## rhombohedral Co₇Pd₂S₈ (R3m), double counting: fixed, bands: pbesol, kelvin: 600
PBEsol+DMFT at 600 K with a fixed double counting, paramagnetic results
DMFT-calculated electronic gap of the paramagnet: 0.0 eV
DFT+DMFT mass enhancement factor: 1.39
DMFT electronic specific heat coefficient per formula unit: 28.6 mJ/(mol K²)
largest persistent on-site moment along one axis in the paramagnetic DMFT solution: 0.19 Bohr magnetons
largest equal-time local moment along one axis in DMFT: 1.51 Bohr magnetons